DFT results

With PBEsol, we obtain for H$_\text{i}$ (q = 0) in rhombohedral AgNCO (R3m, rhombohedral) (32-atom cell) a net spin moment of the cell of 1 μB and a largest spin moment on one atom of 0.291 μB. With LDA, we obtain for a neutral Ni-on-Ga antisite (12-fold site) in UNiGa5 (P4/mmm) (28-atom cell) (remark: not the ground state; doubtful) a net spin moment of the cell of 3.06 μB. With r²SCAN, we obtain for Sb$_\text{Si}$ in HP-clinoenstatite MgSiO$_3$ (1 in 12) a net spin moment of the cell of 1 μB and a largest spin moment on one atom of 0.217 μB. With HLE17, we obtain for Te$_\text{I}$ (q = 0) in trigonal ScTeI (P3m1, trigonal) (27-atom cell) (remark: doubtful) a net spin moment of the cell of 0.497 μB and a largest spin moment on one atom of 0.103 μB.